First-principles data

DFT (LDA) run on ZrPd2In (space group P4/mmm), (110) surface, 7.2 Å film finished: theoretical energy band gap = 0.00 eV; vs observed: bulk ZrPd2In (Heusler, Fm-3m): band gap 0 eV (a metal, no gap)
DFT-HSE06 run on Ge2BiNbO6 (space group P1, triclinic) finished: theoretical energy band gap = 2.95 eV
HSEsol run on Ti2Si (space group P63/mmc, hexagonal), (10-10) slab, 11.4-Å-thick slab finished: theoretical energy band gap = 0.00 eV
DFT-HSE06 run on Ra2TlTaO6 (space group Fm-3m), (110) surface, 6.0 Å film finished: theoretical energy band gap = 1.87 eV
BLYP run on BaAgSi (space group Immm, orthorhombic), (100) slab, 8.9-Å-thick slab finished: theoretical energy band gap = 0.00 eV
DFT-HSE06 run on Fe2Al (space group P-3m1, trigonal), (0001) slab, 7.6-Å-thick slab finished: theoretical energy band gap = 0.00 eV
DFT-PBEsol run on SrMg4Ga2 (space group Cmmm, orthorhombic) finished: theoretical energy band gap = 0.00 eV
DFT-PBEsol run on Mg5Pt3 (space group I4/mcm, tetragonal), (100) slab, 10.2-Å-thick slab finished: theoretical energy band gap = 0.00 eV
DFT-HSE06 run on Co2Ni, film with its surfaces parallel to the (001) planes, slab thickness ca. 10 Å, Miller indices {100} in the underlying cubic lattice, Rh substitution at the outermost Co positions finished: theoretical energy band gap = 0.00 eV
PBEsol+SOC run on Ta2VFe (space group P4/mmm, tetragonal), (110) slab, 6.5-Å-thick slab finished: theoretical energy band gap = 0.00 eV
DFT-PBEsol run on MgZrPd2, (110) film, about 9 Å thick, with Ga for the outermost Mg finished: theoretical energy band gap = 0.00 eV
evGW@r2SCAN run on Ge2SbAsF10 (space group P1, triclinic) finished: theoretical energy band gap = 7.80 eV